Calculated properties

Within r²SCAN+rVV10, Na2Ti2Sb2O [I4/mmm] (no spin) is found to have a calculated density of 4.75 g cm⁻³, an energy of cohesion of 4.18 eV per atom and a N(E_F) of 0.586 per eV per atom.
Within DFT-r2SCAN, silicon hexaboride [R-3m] is found to have a calculated density of 2.38 g cm⁻³, a formation energy with respect to competing phases of 70 meV per atom, an energy of cohesion of 5.90 eV per atom and a N(E_F) of 0.21 per eV per atom. As measured, SiB6 (Pnnm) has a density of 2.43 g/cm³ (theoretical density).
LiCe3Se4 [Pm-3m] was studied in r²SCAN+rVV10, where its calculated density equals 5.83 g cm⁻³, its formation energy with respect to competing phases equals 2 meV per atom, its energy of cohesion equals 5.21 eV per atom and its N(E_F) equals 0.42 per eV per atom.
Ta8Sn [C2/m] was studied in DFT-r2SCAN, where its calculated density equals 15.73 g cm⁻³, its formation energy with respect to competing phases equals 66 meV per atom, its energy of cohesion equals 7.44 eV per atom and its N(E_F) equals 0.83 per eV per atom.
Ni2ZrGe [P21/c] was studied in DFT-r2SCAN, where its calculated density equals 8.19 g cm⁻³, its formation energy with respect to competing phases equals 69 meV per atom, its energy of cohesion equals 5.32 eV per atom and its N(E_F) equals 0.41 per eV per atom.
Within r²SCANh, Hf3InN [Cmcm] is found to have a calculated density of 12.49 g cm⁻³ and a formation energy with respect to competing phases of -34 meV per atom.
Ga4GeSb2Se [I-4] was studied in r²SCAN+rVV10, where its calculated density equals 5.40 g cm⁻³, its formation energy with respect to competing phases equals 16 meV per atom and its energy of cohesion equals 3.31 eV per atom.
Ba3Sr4O7 [R-3m] was studied in DFT-r2SCAN, where its calculated density equals 5.50 g cm⁻³, its formation energy with respect to competing phases equals 23 meV per atom and its energy of cohesion equals 5.22 eV per atom.
Within DFT-HSE06, Sr2DyMoO6 [P21/c] is found to have a calculated density of 6.36 g cm⁻³ and a formation energy with respect to competing phases of 4 meV per atom.
Within r²SCAN+rVV10, Ca3La3Pt4 [R-3] is found to have a calculated density of 8.33 g cm⁻³, a formation energy with respect to competing phases of 28 meV per atom, an energy of cohesion of 5.34 eV per atom and a N(E_F) of 0.68 per eV per atom.
Within DFT-r2SCAN, hafnium monosilicide [Cmcm] is found to have a calculated density of 10.18 g cm⁻³, a formation energy with respect to competing phases of -82 meV per atom, an energy of cohesion of 6.41 eV per atom and a N(E_F) of 0.22 per eV per atom. Measurements on HfSi (FeB type, Pnma) find a density of 10.27 g/cm³.
BiCoO(AsO4) [P-1] was studied in r²SCAN+U, where its calculated density equals 6.56 g cm⁻³ and its formation energy with respect to competing phases equals -15 meV per atom.
Within DFT-PBEsol, Y2In [P63/mmc] is found to have a calculated density of 5.95 g cm⁻³, a formation energy with respect to competing phases of -5 meV per atom and a N(E_F) of 1.39 per eV per atom.
Within DFT-r2SCAN, Rh3Se8 [R-3] is found to have a calculated density of 7.16 g cm⁻³, a formation energy with respect to competing phases of -34 meV per atom, an energy of cohesion of 3.78 eV per atom and a N(E_F) of 0.27 per eV per atom.
BaCa7Nb8O24(O2)4 [P1] was studied in DFT-r2SCAN, where its calculated density equals 4.00 g cm⁻³, its formation energy with respect to competing phases equals 81 meV per atom and its energy of cohesion equals 6.17 eV per atom.
Li2CuF4 [Pc] was studied in DFT-r2SCAN, where its calculated density equals 3.61 g cm⁻³, its formation energy with respect to competing phases equals 20 meV per atom and its energy of cohesion equals 4.09 eV per atom.
Ti2Mo4Si5 [Ibam] was studied in DFT-r2SCAN, where its calculated density equals 6.48 g cm⁻³, its formation energy with respect to competing phases equals 4 meV per atom, its energy of cohesion equals 5.59 eV per atom and its N(E_F) equals 0.56 per eV per atom.
OsBe4Cd3Sn8P16 [I-4] was studied in DFT-r2SCAN, where its calculated density equals 4.70 g cm⁻³, its formation energy with respect to competing phases equals 112 meV per atom, its energy of cohesion equals 3.50 eV per atom and its N(E_F) equals 0.13 per eV per atom.
Within r²SCANh, ZnMn2Se4 [Fd-3m] is found to have a calculated density of 5.35 g cm⁻³ and a formation energy with respect to competing phases of 81 meV per atom.
Within r²SCAN+rVV10, NaSi2N3 [Cmc21] is found to have a calculated density of 3.20 g cm⁻³, a formation energy with respect to competing phases of -139 meV per atom and an energy of cohesion of 5.46 eV per atom.
Within DFT-r2SCAN, CuAl [P4/nmm] is found to have a calculated density of 5.67 g cm⁻³, an energy of cohesion of 3.89 eV per atom and a N(E_F) of 0.222 per eV per atom. Experimentally, CuAl (body-centered orthorhombic) has a density of 5.13 g/cm³.
Within revTPSS, Sc3Ru2Zn [P4/mmm] is found to have a calculated density of 6.63 g cm⁻³ and a N(E_F) of 0.66 per eV per atom.
YIrGe [Pnma] was studied in r²SCAN+rVV10, where its calculated density equals 10.59 g cm⁻³, its formation energy with respect to competing phases equals -35 meV per atom, its energy of cohesion equals 6.35 eV per atom and its N(E_F) equals 0.32 per eV per atom.
Within DFT-r2SCAN, Ba8V7O22 [R-3m] is found to have a calculated density of 5.42 g cm⁻³, a formation energy with respect to competing phases of 0 meV per atom and an energy of cohesion of 6.05 eV per atom.
Zr3AsTe3 [P63/m] was studied in DFT-PBEsol, where its calculated density equals 6.23 g cm⁻³, its formation energy with respect to competing phases equals 11 meV per atom and its N(E_F) equals 0.55 per eV per atom.
Within r²SCAN+U, GeW7Si16O48 [C2] is found to have a calculated density of 4.90 g cm⁻³ and a formation energy with respect to competing phases of 87 meV per atom.
tsumoite (bismuth monotelluride) was studied in vdW-DF-cx, where its calculated density equals 8.24 g cm⁻³, its formation energy with respect to competing phases equals 4 meV per atom and its N(E_F) equals 0.02 per eV per atom. As measured, it has a density of 8.23 g/cm³ (tsumoite, calculated from X-ray cell).
Within r²SCAN+U, NaSr7Cu8O16 [I4/mmm] is found to have a calculated density of 5.58 g cm⁻³, a formation energy with respect to competing phases of 39 meV per atom and a N(E_F) of 0.16 per eV per atom.
lead metaantimonate [Pnma] (spin polarisation off) was studied in DFT-r2SCAN, where its calculated density equals 7.59 g cm⁻³ and its energy of cohesion equals 4.28 eV per atom.
Within DFT-r2SCAN, Zr5Ga3C [P63/mcm] is found to have a calculated density of 6.84 g cm⁻³, a formation energy with respect to competing phases of 24 meV per atom, an energy of cohesion of 5.69 eV per atom and a N(E_F) of 0.71 per eV per atom.
HoAsSe [Pnma] was studied in r²SCAN+rVV10, where its calculated density equals 8.15 g cm⁻³, its formation energy with respect to competing phases equals -72 meV per atom and its N(E_F) equals 0.01 per eV per atom.
Within DFT-r2SCAN, Pr2PtO4 [Cmce] is found to have a calculated density of 8.59 g cm⁻³ and a formation energy with respect to competing phases of 10 meV per atom.